{"formula": "CoPtNiSi3", "sg": "R3m", "xc": "DFT (PBEsol)", "elastic stiffness c33 [GPa]": 226.8, "elastic stiffness c44 [GPa]": 59.87, "ν_VRH": 0.399, "longitudinal sound velocity v_l (polycrystalline) [km/s]": 5.400, "speed of sound (shear waves, polycrystal) [km/s]": 2.216, "Θ_D (elastic) [K]": 314.4}